Computed values

Within transition-state theory on rev-vdW-DF2//r²SCAN+rVV10, the reaction Ru(EtCp)2 → C14H17Ru* + H* (by C-H scission, on the surface's metal atoms; Ru(EtCp)2 = bis(ethylcyclopentadienyl)ruthenium) at a full inhibitor layer of butanethiol (bound by BuSH → C4H9S* + ½ H2; 5.7 per nm²) on Ru(0001), with a quarter layer of O in hcp hollows (2×2) (1.76 nm² cell, gas at 10 Pa) (remark: not checked against measurements; from a constrained structure, not a true saddle; the final products' energy is unknown; with estimated vibrations) is found to have a log10 of the net turnover frequency in s⁻¹ at 150 °C, neglecting competing reactions of -66.9, a log10 of the net turnover frequency in s⁻¹ at 250 °C, neglecting competing reactions of -54.2 and a log10 of the net turnover frequency in s⁻¹ at 350 °C, neglecting competing reactions of -45.6. Within transition-state theory on optB88-vdW//r²SCAN+rVV10, tricarbonyl(trimethylenemethane)ruthenium adsorbed on β-Si3N4(0001) (surface groups per nm²: 6.0 Si-H, 6.0 NH) (10 Pa gas pressure, 1.50 nm² cell) (remark: not checked against measurements) is found to have a log10 θ_eq of the intact molecule at 250 °C, neglecting reactions of -7.6. Bis(ethylcyclopentadienyl)ruthenium adsorbed on a full inhibitor layer of 1,3-diisopropylimidazol-2-ylidene (bound by IiPr → C9H15N2* + ½ H2; 1.7 per nm²), less one molecule per cell, on bare TiN(100) slab (lateral cell area: 1.78 nm²) was studied in r²SCAN+rVV10 (remark: not checked against measurements; its electronic state is in doubt), where its adsorption energy of the intact molecule, negative when bound equals -1.18 eV. Within transition-state theory on rev-vdW-DF2//r²SCAN+rVV10, the reaction Ru(tmm)(CO)3 → Ru(tmm)(CO)2* + CO (Ru(tmm)(CO)3 = tricarbonyl(trimethylenemethane)ruthenium) at a full inhibitor layer of (dimethylamino)trimethylsilane (bound by SiMe3(NMe2) + H* → SiC3H9* + C2H7N; 2.5 per nm²) on α-cristobalite SiO2(101) slab terminated by single silanols at a coverage of 4.9 nm⁻² (10 Pa gas pressure, 1.63 nm² cell) (remark: not checked against measurements; with estimated vibrations) is found to have a log10 of the net turnover frequency in s⁻¹ at 150 °C, neglecting competing reactions of -28.7, a log10 of the net turnover frequency in s⁻¹ at 250 °C, neglecting competing reactions of -23.2 and a log10 of the net turnover frequency in s⁻¹ at 350 °C, neglecting competing reactions of -19.5. Within optB88-vdW//r²SCAN+rVV10, the reaction O-[C3H9Si]* + MoO2Cl2 → O-MoOCl2(O[C3H9Si])* at a full inhibitor layer of (dimethylamino)trimethylsilane (bound by SiMe3(NMe2) + H* → SiC3H9* + C2H7N; 2.3 per nm²), less one molecule per cell, on rutile SnO2(110) with 4.7 nm⁻² terminal OH and 4.7 nm⁻² bridging OH (lateral cell area: 1.29 nm²) (remark: not checked against measurements; sensitive to the slab's thickness) is found to have a reaction energy from the separated reactants to the adsorbed products of -0.71 eV. Within transition-state theory on rev-vdW-DF2//r²SCAN+rVV10, the reaction [C4H9S]* + MoO2Cl2 → Cl* + [C4H9S]MoO2Cl at a full inhibitor layer of butanethiol (bound by BuSH + F* → C4H9S* + HF; 4.2 per nm²), less one molecule per cell, on HfO2 (amorphous, 6.7 surface F per nm²) (10 Pa gas pressure, 1.19 nm² cell) (remark: not checked against measurements; from a constrained structure, not a true saddle; one patch of a glass that a learned potential made; other bonds change too; the slab has a lower form; the true top may be higher; with estimated vibrations) is found to have a log10 of the net turnover frequency in s⁻¹ at 250 °C, neglecting competing reactions of 0.2, a log10 of the net turnover frequency in s⁻¹ at 400 °C, neglecting competing reactions of 0.0 and a log10 of the net turnover frequency in s⁻¹ at 550 °C, neglecting competing reactions of -0.2. The reaction AlEt3 → AlEt2* + Et* (AlEt3 = triethylaluminium) at a full inhibitor layer of aniline (bound by aniline → C6H6N* + ½ H2; 5.4 per nm²), less one molecule per cell, on bare Cu(111) slab (lateral cell area: 1.48 nm²) was studied in rev-vdW-DF2//r²SCAN+rVV10 (remark: not checked against measurements; from a constrained structure, not a true saddle), where its transition-state energy relative to the separated reactants equals 2.78 eV, its activation barrier relative to the adsorbed state equals 3.41 eV and its TS energy on the inhibited surface relative to that on the uninhibited surface, each at its best site equals 3.64 eV. Within transition-state theory on optB88-vdW//r²SCAN+rVV10, HfCl4 adsorbed on a full inhibitor layer of aniline (bound by aniline → C6H6N* + ½ H2; 2.7 per nm²) on bare W(110) slab (lateral cell area: 1.48 nm²) (remark: not checked against measurements; with estimated vibrations) is found to have an Arrhenius activation energy of molecular desorption at 250 °C of 0.68 eV, a log10 of the first-order rate constant for molecular desorption in s⁻¹ at 150 °C of 10.2, a log10 of the first-order rate constant for molecular desorption in s⁻¹ at 250 °C of 11.7 and a log10 of the first-order rate constant for molecular desorption in s⁻¹ at 350 °C of 12.8. Tricarbonyl(trimethylenemethane)ruthenium adsorbed on (110) face of molybdenum with a half monolayer of atomic oxygen adsorbed in threefold hollow positions (2×1 periodicity) (lateral cell area: 1.12 nm²) was studied in r²SCAN+rVV10 (remark: a lower, reacted state exists), where its shortest adsorbate–surface C–Mo distance (C of the adsorbate, Mo of the surface) equals 2.20 angstrom, its shortest adsorbate–surface O–Mo distance (O of the adsorbate, Mo of the surface) equals 2.16 angstrom, its shortest adsorbate–surface Ru–Mo distance (Ru of the adsorbate, Mo of the surface) equals 3.04 angstrom, its Δd_max(C–O)/d_0 upon adsorption equals 14 % and its net Bader charge on the adsorbed molecule equals -1.03 e. Within transition-state theory on optB88-vdW//r²SCAN+rVV10 (no better than guessing on published processes), the initial uptake of MoF6 with no inhibitor on W(110), with half a layer of O in threefold hollows (2×1) versus amorphous Si3N4 with 4.3 NH2 and 4.3 NH per nm² (precursor gas at 10 Pa) (remark: r2SCAN+rVV10 missed its lab check on sticking probabilities; first steps on ideal surfaces, not a film's selectivity; one patch of a glass that a learned potential made; the limits are for a further step that takes 1 s or no time; the slab has a lower form; this approach missed its lab check on selectivity) is found to have a lower limit of the log₁₀ uptake-rate ratio, O-covered W to Si3N4, at 250 °C of -4.0, a lower limit of the log₁₀ uptake-rate ratio, O-covered W to Si3N4, at 400 °C of -5.4, a lower limit of the log₁₀ uptake-rate ratio, O-covered W to Si3N4, at 550 °C of -7.5, an upper bound on log10 of the O/W-to-Si3N4 uptake rate ratio (250 °C) of 0.5, an upper bound on log10 of the O/W-to-Si3N4 uptake rate ratio (400 °C) of 1.8 and an upper bound on log10 of the O/W-to-Si3N4 uptake rate ratio (550 °C) of 2.4. Within r²SCAN+rVV10, the reaction O-H* + HfCl4 → O-HfCl3* + HCl at a full inhibitor layer of bis(dimethylamino)dimethylsilane (bound by SiMe2(NMe2)2 + H* → SiC4H12N* + C2H7N; 2.0 per nm²), less one molecule per cell, on amorphous MoO3, OH coverage 4.1 nm⁻² (native MoOx model) (lateral cell area: 1.46 nm²) (remark: not checked against measurements; one patch of a glass that a learned potential made) is found to have a reaction energy from the separated reactants to the adsorbed products of -0.77 eV and a reaction energy between isolated reactants and isolated products of -0.37 eV. The reaction [C4H9S]* + HfCl4 → Cl* + [C4H9S]HfCl3 at a full inhibitor layer of butanethiol (bound by BuSH + NH2* → C4H9S* + NH3; 3.4 per nm²), less one molecule per cell, on dimerized Si(100)-(2×1) slab bearing one NH2 per dimer along one side of the row and one H per dimer along the other (lateral cell area: 1.18 nm²) was studied in rev-vdW-DF2//r²SCAN+rVV10 (remark: not checked against measurements), where its reaction energy from the separated reactants to the adsorbed products equals -0.60 eV. The reaction Ru(cymene)(chd·H)* + H2 → RuH(cymene)* + chd·H2 on hydroxylated monoclinic ZrO2(-111), with 4.5 bridging OH per nm², carrying the product of O-H* + Ru(cymene)(chd) → O-Ru(cymene)(chd·H)* (lateral cell area: 1.33 nm²) was studied in optB88-vdW//r²SCAN+rVV10 (remark: not checked against measurements; a lower path may exist), where its activation barrier relative to the adsorbed state equals 0.75 eV and its transition-state energy relative to the separated reactants equals 0.64 eV. Within HSE06-D3(BJ)//r²SCAN+rVV10, tetrakis(dimethylamido)hafnium adsorbed on a full inhibitor layer of butylphosphonic acid (bound by BuPO3H2 → PC4H10O3* + H*; 2.8 per nm²), less one molecule per cell, on (0001) surface of wurtzite CoO bearing 5.7 bridging OH groups per square nanometre, representing cobalt native oxide (lateral cell area: 1.40 nm²) (remark: not checked against measurements; includes a rearrangement of the surface) is found to have an adsorption energy of the intact molecule, negative when bound of -1.12 eV. Within r²SCAN+rVV10, the reaction PH2(tBu) → PH2* + tBu* (PH2(tBu) = (tert-butyl)phosphine) on unpassivated, adsorbate-free p(2x2) Ge(100) with asymmetric surface dimers (lateral cell area: 1.28 nm²) (remark: this method missed its lab check on barriers; a higher saddle may lie on the way; a lower path may exist; a structure isn't fully relaxed; an approximate top, which may be no true saddle) is found to have an activation barrier relative to the adsorbed state of 1.96 eV and a transition-state energy relative to the separated reactants of 0.42 eV. Within transition-state theory on r²SCAN+rVV10, the reaction Hf(NMe2)4 → C8H23HfN4* + H* (by C-H scission; Hf(NMe2)4 = tetrakis(dimethylamido)hafnium) at a full inhibitor layer of butanethiol (bound by BuSH → C4H9S* + H*; 3.6 per nm²) on bare CoSi2(111) slab with a Si-Co-Si top trilayer (10 Pa gas pressure, 1.10 nm² cell) (remark: not checked against measurements; a product has no bond to the surface, and might desorb; assumes that the H is carried off; from a constrained structure, not a true saddle; with estimated vibrations) is found to have a log10 of the net turnover frequency in s⁻¹ at 150 °C, neglecting competing reactions of -24.2, a log10 of the net turnover frequency in s⁻¹ at 250 °C, neglecting competing reactions of -21.2 and a log10 of the net turnover frequency in s⁻¹ at 350 °C, neglecting competing reactions of -19.2.